compound	space group	case	method	result
AlSb	-	(110) slab, thickness t = 4.4 Å	SevenNet-l3i5 (machine-learned potential)	γ_surf 0.43 J/m2
Hf3C2N	Immm	-	DFT (PBE)	density of electronic states g(E) within roughly 0.2 eV on either side of the Fermi level 0.176 states/eV per atom
SnSi3O8	Cmmm	As substituting for O (next to 3 Si), 1 in 32	revPBE+D3(BJ)	net magnetic moment of the simulation cell (spin only) 1 μ_B; maximum local spin moment 1.090 μ_B
TaSnSe4	-	ultrathin sheet	DFT (PBEsol)	density of electronic states g(E) within roughly 0.4 eV on either side of the Fermi level 0.345 states/eV per atom
TaMoN2	P-3m1	-	SevenNet-l3i5 (machine-learned potential)	lowest zone-centre optic mode frequency (negative when imaginary) 39.41 cm⁻¹
BaSrZrTiO6	Pmm2	-	r2SCAN meta-GGA	calculated band gap 2.95 eV
LaRu3SiGe	P63/mmc	-	DFT-LDA	calculated band gap 0.00 eV
ZrRuSi2	Pmc21	-	DFT (PBEsol)	cell volume per atom 15.6 Å³ per atom
CaMgS2	R-3m	(11-20) slab, thickness t = 7.7 Å	DFT (PBE)	VBM depth below vacuum 4.81 eV
alpha-Pt2Si	-	-	DFT (PBE)	density of electronic states g(E) within roughly 0.4 eV on either side of the Fermi level 0.281 states/eV per atom
Na2MgSeS	I212121	-	PBEsol+D3(BJ)	average electron effective mass 0.26 m0
TaNb3Se8	-	ultrathin sheet	DFT (PBEsol)	vacuum work function 5.55 eV
GeSi3	P3m1	-	r2SCAN meta-GGA	cell parameter a 3.870 angstrom; lattice parameter c 6.391 angstrom
TaNbC2	P4/mmm	-	BLYP	density of electronic states g(E) within roughly 0.4 eV on either side of the Fermi level 0.349 states/eV per atom
Cd6Te5Se	P31m	-	DFT (PBE)	cell parameter a 8.023 angstrom; lattice parameter c 7.594 angstrom; ρ_calc 5.458 g cm⁻³; mean nearest-neighbour distance 2.796 angstrom; minimum nearest-neighbour distance 2.704 angstrom
CdHg4S5	I-4m2	-	Stillinger-Weber (force field)	lowest zone-centre optic mode frequency (negative when imaginary) 45.21 cm⁻¹